Computed values

PBEsol predicts that a neutral Mg-on-Pd antisite defect (site 1 of 5) in MgPd₁₂Sc₃ (No. 123) (32-atom cell, from the pure elements) has a ΔEf of 0.1 eV.